CoPd₂Te₆ (No. 162)
functional: r2SCAN+rVV10
lattice strain on going from bulk to free-standing monolayer: -4.2 %
bulk layer spacing d: 5.22 Å
shortest interlayer contact: 3.36 Å